DFT results

crystal & space group & system & functional & remark & total Fermi surface area, summed over both spins [Å⁻²] & mean Fermi velocity v$_{F}$ [×10⁵ m/s] & N(E$_{F}$) [states/(eV atom)] \\
\hline
D8m W$_{5}$Si$_{3}$ & - & - & hybrid DFT (HSE06) & not checked against measurements & 18.2 & 4.99 & 0.360 \\
ε-NiIn & P6/mmm & - & TASK & not checked against measurements & 23.2 & 7.49 & 0.401 \\
B19 MoIr & Pmma, #51 & - & LAK & not checked against measurements & 44.1 & 6.81 & 0.640 \\
Cu3Ti-type Cu$_{3}$Sn & - & in the setting with a < b & TASK & not checked against measurements & 31.3 & 11.8 & 0.237 \\
LiAg$_{2}$Al & Fm$\bar{3}$m, #225 & - & RPBE & not checked against measurements & 33.6 & 12.2 & 0.287 \\
B19 WIr & - & - & TASK & not checked against measurements & 40.9 & 7.25 & 0.571 \\
MoPt$_{2}$ & Immm, #71 & - & DFT-PBEsol & not checked against measurements; the lattice has imaginary phonons at 295 K in one or more functionals & 37.0 & 6.20 & 0.614 \\
Nb2B3 & Cmcm & - & r2SCAN + spin-orbit coupling & not checked against measurements & 28.2 & 7.03 & 0.271 \\
ZrSi2-type LuGe$_{2}$ & - & - & hybrid DFT (HSE06) & not checked against measurements & 23.6 & 9.99 & 0.331 \\
Li$_{2}$PdAl & F$\bar{4}$3m, #216 & - & DFT-PBEsol & not checked against measurements & 37.4 & 9.27 & 0.366 \\
face-centered cubic Al & - & - & TASK & not checked against measurements & 50.5 & 18.4 & 0.278 \\
δ-TaN & Fm-3m & - & RPBE & not checked against measurements; the lattice has imaginary phonons at 295 K in one or more functionals & 64.7 & 10.8 & 0.414 \\
rock-salt ZrN & Fm-3m & - & DFT (r2SCAN) & not checked against measurements & 45.7 & 10.8 & 0.324 \\
RuSb & Pnma, #62 & - & LAK & not checked against measurements & 24.5 & 3.78 & 0.927 \\
FeB-type TiB & - & - & r2SCAN + spin-orbit coupling & not checked against measurements & 29.1 & 4.30 & 0.455 \\
LuNi$_{2}$Ge$_{2}$ & I4/mmm, #139 & - & hybrid DFT (HSE06) & not checked against measurements & 29.2 & 7.40 & 0.448 \\
AlB2-type VB2 & P6/mmm & - & RPBE & not checked against measurements & 41.9 & 5.21 & 0.443 \\
C15 MgCu$_{2}$ & - & - & r2SCAN + spin-orbit coupling & not checked against measurements & 37.9 & 9.71 & 0.375 \\
ScNi$_{2}$Si$_{2}$ & I4/mmm, #139 & - & DFT-PBEsol & not checked against measurements & 34.1 & 4.65 & 0.708 \\
CrB-type NbB & - & - & DFT-PBEsol & not checked against measurements & 21.9 & 6.79 & 0.237 \\
NbRh & Pmma, #51 & - & TASK & not checked against measurements; the lattice has imaginary phonons at 295 K in one or more functionals & 37.6 & 5.24 & 0.778 \\
Ru$_{2}$Si & Pnma, #62 & - & r2SCAN + spin-orbit coupling & not checked against measurements & 23.3 & 3.23 & 0.712 \\
CrB-type YSi & - & - & LAK & not checked against measurements & 17.1 & 5.40 & 0.453 \\
MoP & P$\bar{6}$m2, #187 & - & r2SCAN + spin-orbit coupling & not checked against measurements & 26.9 & 7.04 & 0.371 \\
BaAg5 & P6/mmm & - & LAK & not checked against measurements & 20.3 & 7.71 & 0.562 \\
L12 YIn$_{3}$ & - & - & hybrid DFT (HSE06) & not checked against measurements & 27.2 & 10.5 & 0.456 \\
Os$_{2}$Al$_{3}$ & I4/mmm, #139 & - & r2SCAN + spin-orbit coupling & not checked against measurements & 18.8 & 5.01 & 0.346 \\
YNi4Si & Cmmm & with the a axis shorter than b & DFT-PBEsol & not checked against measurements & 28.2 & 4.33 & 0.607 \\
MgAl$_{2}$ & I4$_{1}$/amd, #141 & - & hybrid DFT (HSE06) & not checked against measurements & 40.3 & 13.4 & 0.355 \\
CrB-type ScSi & - & - & DFT-PBEsol & not checked against measurements & 21.1 & 4.60 & 0.528 \\
CaPt$_{5}$ & P6/mmm, #191 & - & DFT-PBEsol & not checked against measurements & 26.6 & 6.03 & 0.531 \\
LaRh$_{3}$Si$_{2}$ & P6/mmm, #191 & - & hybrid DFT (HSE06) & not checked against measurements; the lattice has imaginary phonons at 295 K in one or more functionals & 16.1 & 9.83 & 0.178 \\